DFT results

amorphous SiO2 with 4.1 OH per nm², band of the bend of OH bonded to Si (mixed with the motion of the slab's own bonds; the 3rd highest in wavenumber of 3 such; 2 modes per cell) at the reacting site after the step O-H* + O-MoOCl3* → (O)2MoOCl2* + HCl (earlier: MoOCl4 binds at O-H and loses Cl as HCl), 1.5 nm² cell by PBEsol (remark: not checked against measurements; one small patch, and a learned potential made the glass; another conformer than in r2SCAN+rVV10; the product may have lower forms) -> infrared intensity (per cell, field normal to the surface) 52 km/mol